{"compound": "Nb2W5", "space_group": "C2/m, No. 12", "system": "+1% uniaxial strain along [100]", "method": "DFT-r2SCAN", "average volume per atom [Å³ per atom]": 16.4}